First-principles data

| Compound | Case | Method | Result | experiment |
|---|---|---|---|---|
| tungsten (W) | (111) surface plane, 6.4 Å thick | SevenNet-l3i5 (machine-learned potential) | specific surface energy 4.9 J m-2 | W (Im-3m): mean surface energy = 2.9 J/m² (crystal-vapour) |
| 2H-tungsten ditelluride | neutral W-on-Te antisite defect, biaxially strained by +2.4% in the (0001) plane, supercell of 24 atoms, tungsten-rich | rev-vdW-DF2 | defect formation enthalpy ΔHf 4.4 eV | - |